Simulation summary

| compound | symmetry | case | method | remark | electron affinity [eV] | observed |
|---|---|---|---|---|---|---|
| ordered Si<sub>0.5</sub>Ge<sub>0.5</sub> | Cm | (010) facet, 3.9 Å film, hydrogen-capped | DFT-r2SCAN | - | 2.8 | - |
| CsO3 | P21/c | (001) surface, 7.7 Å film | DFT-HSE06 | - | 3.3 | - |
| Bi2Te2Se | P21/m | (010) surface, 8.7 Å film | DFT-HSE06 | - | 4.6 | - |
| SrS<sub>3</sub> | Aea2 | (010) facet, 8.1 Å film | DFT-HSE06 | - | 3.1 | - |
| VPt<sub>4</sub>S<sub>3</sub>Se<sub>7</sub> | Cm | 2D form, 2 layers | mBEEF | doubtful | 5.4 | - |
| Ga<sub>2</sub>AlP<sub>2</sub>Sb | Imm2 | (010) facet, 12.0 Å film | DFT-r2SCAN | - | 4.3 | - |
| MgRuO<sub>4</sub> | P2/c | (001) facet, 10.1 Å film | HSE03 | doubtful | 6.2 | - |
| K2OsBr6 | C2/m | (110) surface, 5.9 Å film | DFT-HSE06 | - | 4.8 | - |
| SrO<sub>3</sub> | Aea2 | (010) facet, 12.9 Å film | sX-LDA | - | 1.3 | - |
| LuH<sub>2</sub>O<sub>2</sub>Cl | P2<sub>1</sub>/m | (010) facet, 3.5 Å film | HSE12 | - | 1.5 | - |
| Pb3CdTe4 | R-3m | (11-20) surface, 11.2 Å film | DFT-PBEsol | - | 4.1 | - |
| AgCd2GaSe4 | Cm | (010) surface, 6.3 Å film | DFT-HSE06 | - | 3.8 | - |
| MgY<sub>2</sub>GeO<sub>6</sub> | R-3 | (11-20) facet, 10.8 Å film | optB86b-vdW | - | 3.0 | - |
| Cd<sub>2</sub>Hg<sub>2</sub>ZnSe<sub>5</sub> | I-4m2 | (100) facet, 4.2 Å film | DFT-HSE06 | - | 3.7 | - |
| PbCdOCl<sub>2</sub> | P2<sub>1</sub>/c | (010) facet, 12.1 Å film | HSEsol | - | 3.4 | - |
| InGaB<sub>2</sub>As<sub>4</sub> | P1 | (010) facet, 9.2 Å film | DFT-PBEsol | - | 4.5 | - |
| Na<sub>2</sub>PdH<sub>6</sub> | Fm-3m | (111) facet, 4.2 Å film | DFT-HSE06 | - | 1.7 | - |
| CaYAgS<sub>3</sub> | P2<sub>1</sub>/m | (010) facet, 7.8 Å film | HSEsol | - | 3.1 | - |
| LiGaPb<sub>2</sub>O<sub>6</sub> | P-31m | (10-10) facet, 14.0 Å film | DFT-PBEsol | - | 6.1 | - |
| GaAl<sub>4</sub>P<sub>4</sub>As | Imm2 | (100) facet, 3.9 Å film | TASK | - | 3.1 | - |
| ordered AlP<sub>0.8</sub>Sb<sub>0.2</sub> | Cm | (010) facet, 4.0 Å film | HSE12s | - | 3.6 | - |
| Ni<sub>4</sub>ZnO<sub>5</sub> | - | (001)-cut slab, about 7 Å thick ({110} on the underlying cubic axes), with Co for the outermost Ni | DFT-r2SCAN | doubtful | 3.7 | - |
| Sc<sub>2</sub>Sb<sub>2</sub>Se<sub>3</sub>Te<sub>3</sub> | Cm | 2D form, 1 layer | rev-vdW-DF2 | doubtful | 4.3 | - |
| SrGe<sub>2</sub>I<sub>6</sub> | - | neutral vacancy on the I sublattice (V<sub>I</sub>) (next to 3 Ge) in a sheet, 27-atom cell | DFT-r2SCAN | - | 4.3 | - |
| ordered Cd<sub>0.75</sub>Hg<sub>0.25</sub>Te | P3m1 | (11-20) facet, 4.6 Å film | DFT-r2SCAN | - | 3.3 | - |
| Fr2Ni3Te4 | Fmmm | (110) surface, 5.7 Å film | HISS | - | 3.0 | - |
| Bi<sub>2</sub>Se<sub>3</sub> | P2<sub>1</sub>/m | (100) facet, 7.2 Å film | optB86b-vdW | - | 4.7 | - |
| KNaGe<sub>2</sub>As<sub>2</sub> | - | (11-20)-cut slab, about 8 Å thick | DFT-PBEsol | - | 2.7 | - |
| stishovite (SiO<sub>2</sub>) | P4<sub>2</sub>/mnm | (101) facet, 9.0 Å film | DFT (LDA) | - | 4.2 | SiO2 (amorphous): electron affinity 0.9 eV (298 K) |
| In<sub>2</sub>GaAsSb<sub>2</sub> | I-4m2 | (100) facet, 11.0 Å film | r2SCAN+D3(BJ) | - | 4.0 | - |
| HfVO<sub>4</sub> | P2<sub>1</sub>/c | (001) facet, 14.6 Å film | DFT-HSE06 | - | 4.2 | - |
| AgCdInSe<sub>3</sub> | Cm | (010) facet, 4.3 Å film | PBEsol+D3(BJ) | - | 3.8 | - |